Simulation summary

Tl3AsSe4 (space group I-43m) by HSE06 → calculated smallest direct gap 1.50 eV
HfO2: polar orthorhombic HfO2 with 1 N, 1 Zr and 1 H added, and 1 Hf and 1 O removed, structure 6cf0b5 by PBEsol → energy relative to the starting structure -0.31 eV